DFT results

| formula | symmetry | system | functional | remark | E$_{surf}$ [J m⁻²] |
|---|---|---|---|---|---|
| rhenium(VII) oxide | R$\bar{3}$ | (2$\bar{1}$$\bar{1}$3)-oriented surface | r²SCAN | perhaps lowered by a distortion | 0.08 |
| Nb3GaSi5 | C2 | (130) surface | r²SCAN | - | 2.13 |
| Fe3CoAl4 | P4/mmm | (110) surface | r²SCAN | - | 2.18 |
| IrNi$_2$La$_2$ | Cmce | (010)-oriented surface, spin polarization neglected | r²SCAN | - | 0.87 |
| AlBe$_3$CuO$_5$ | R3m | (11$\bar{2}$0)-oriented surface | r²SCAN | - | 1.55 |
| L12 Pd$_3$Fe | Pm$\bar{3}$m | (221)-oriented surface | r²SCAN | - | 1.79 |
| Au$_{21}$Ag$_{12}$Pt$_2$Pd | P$\bar{1}$ | (11$\bar{1}$)-oriented surface | RPBE | - | 0.63 |
| Zn$_3$CdMgO$_5$ | Pna2$_1$ | (120)-oriented surface | r²SCAN | - | 1.10 |
| V$_2$Ni$_6$O$_9$ | C2/m | (001)-oriented surface | r²SCAN | - | 1.21 |
| SrBaCs$_2$H$_6$ | P2$_1$/c | (110)-oriented surface | r²SCAN | - | 0.26 |
| PdBaGe | P2$_1$3 | (110)-oriented surface | r²SCAN | - | 0.83 |
| ZnCdHg$_2$S$_4$ | P$\bar{4}$ | (001)-oriented surface | r²SCAN | - | 0.18 |
| SnOs$_4$Nb$_4$Sb$_3$ | P$\bar{4}$3m | (111)-oriented surface | r²SCAN | - | 1.86 |
| In$_2$Pd$_6$B | P6$_3$mc | (10$\bar{1}$2)-oriented surface | GGA-PBEsol | - | 1.63 |
| Zr$_4$HfGe$_3$ | I4/mcm | (111)-oriented surface | r²SCAN | - | 1.81 |
| CoFeTaHfAs$_2$ | Pmn2$_1$ | (122)-oriented surface, spin polarization neglected | r²SCAN | may be polar | 2.24 |
| τ-boride Ni$_{20}$Ti$_3$B$_6$ | - | (100)-oriented surface, spin polarization neglected | r²SCAN | - | 2.73 |
| GaZn$_{12}$Ca$_5$Sb$_{12}$ | P$\bar{3}$1m | (0001)-oriented surface | r²SCAN | - | 0.36 |
| CdNi$_4$Zr | F$\bar{4}$3m | (210)-oriented surface, spin polarization neglected | r²SCAN | - | 2.22 |
| MoTa$_2$N$_5$ | Cmcm | (023)-oriented surface | r2SCAN+rVV10 | - | 1.29 |
| sodium yttrium orthosilicate | Pnma | (010)-oriented surface | r²SCAN | - | 1.01 |
| Au$_7$Cu$_{11}$Si$_2$ | P1 | (110)-oriented surface | r²SCAN | - | 1.25 |
| Bi6RuO12 | P-1 | (01-1) surface | r²SCAN | - | 0.31 |
| Pt$_8$Na | C2/m | (111)-oriented surface | r²SCAN | - | 1.44 |
| In$_5$Te | P$\bar{3}$m1 | (01$\bar{1}$2)-oriented surface | r2SCAN+rVV10 | - | 0.42 |
| Na4Li3Ag2Mg3Te8 | P3m1 | (02-21) surface | r²SCAN | - | 0.28 |
| GaIr$_2$ | P2/m | (11$\bar{3}$)-oriented surface | r²SCAN | - | 1.78 |
| In$_7$Pd$_{16}$La$_6$ | Fm$\bar{3}$m | (110)-oriented surface | r²SCAN | - | 0.99 |
| pyrochlore yttrium dititanate | Fd$\bar{3}$m | (100)-oriented surface | r²SCAN | - | 1.76 |
| orthorhombic chromium monoboride | - | (131)-oriented surface | r²SCAN | - | 3.24 |
| CuLaSb$_2$ | P4/nmm | (201)-oriented surface | r²SCAN | perhaps lowered by a distortion | 0.83 |
| Ge$_3$Te$_2$O$_{12}$ | R$\bar{3}$ | (01$\bar{1}$2)-oriented surface | r²SCAN | perhaps lowered by a distortion | 1.22 |